Hf2CN (space group P4/nmm), (110) surface, 11.4 Å film by DFT-PBEsol → work function 2.9 eV
B2 HfRu(1 1 0) slab, slab thickness = 4.5 Å by DFT-PBEsol (remark: doubtful) → work function 4.2 eV
hexagonal Pd$_{3}$Ni$_{3}$Ge$_{2}$Si(10$\bar{1}$0) slab (space group P$\bar{6}$2m), slab thickness = 21.5 Å by DFT-HSE06 → work function 4.6 eV
tetragonal Ti-Pt-Zn compound Ti$_{4}$Pt$_{5}$Zn(1 0 1) slab (space group P4/mmm), slab thickness = 11.1 Å by r2SCAN+SOC → work function 4.2 eV
cubic Sc-Au-Zn-In compound ScAuZnIn(1 1 0) slab (space group F$\bar{4}$3m), slab thickness = 4.7 Å by DFT-r2SCAN → work function 4.2 eV
tetragonal Ta-Ir-Ga compound TaIr$_{2}$Ga(1 0 0) slab (space group I4/mmm), slab thickness = 4.0 Å by DFT-r2SCAN → work function 4.9 eV
LaRhNiP2 (space group P4/nmm), (100) surface, 8.1 Å film by DFT-HSE06 → work function 4.0 eV
BaCd2 (space group Imma), (110) surface, 11.0 Å film by MS0 → work function 2.9 eV
InBi2Te4 (space group R-3m), sheet, 1 layer by rVV10 → work function 5.0 eV
hexagonal Ba-Au compound BaAu$_{5}$(10$\bar{1}$0) slab (space group P6/mmm), slab thickness = 12.0 Å by rev-vdW-DF2 → work function 4.9 eV
WMo$_{2}$O$_{8}$ (tungsten molybdenum oxide), nanosheet by DFT-r2SCAN → work function 5.8 eV
Sc2Pd2Ge3 (space group Cmcm), (110) surface, 7.8 Å film by DFT-HSE06 → work function 3.5 eV